Simulation summary

Crystal, Symmetry, System, Theory, Volume [Å³ per atom]
MgZnZr2Bi2, Imma, -, HSE, 23.5
Mg2SeTe, R-3m, at 4 GPa, GGA-PBEsol, 21.6